Calculated properties

1. InSnI3 (Pnma): r2SCAN+rVV10 ρ_calc 5.16 g/cm³, energy above the lowest-energy combination of other phases 13 meV per atom, E_coh per atom 2.60 eV per atom
2. Hf₅Sn₃ (#193): r²SCAN ρ_calc 11.88 g/cm³, energy above the lowest-energy combination of other phases -25 meV per atom, E_coh per atom 5.63 eV per atom, electronic density of states at the Fermi level N(EF) 0.45 per eV per atom